Within RPBE, the (12-31) surface of Mg2Fe3Ni9P7 (P-6) (remark: on the P side of (12−31), C next to Fe and Ni, O to Mg and P) is found to have a RPBE energy barrier for dissociative chemisorption of CO(g) of 0.84 eV, an activation barrier Ea for CO(ads) dissociation calculated with the RPBE functional of 2.66 eV, a RPBE transition-state energy for CO dissociation of 0.84 eV and a RPBE energy of CO fragments coadsorbed on neighboring sites of -0.70 eV.